* In diffusion within the Σ5 symmetric tilt grain boundary with (310) boundary plane and [001] tilt axis in fcc Rh: PBEsol (remark: the same calculation in r2SCAN missed its lab check) energy barrier for migration along [001] of the pair formed by In on a Rh site and a Rh vacancy 1.72 eV, energy barrier for migration along [1-30] of the pair formed by In on a Rh site and a Rh vacancy 1.65 eV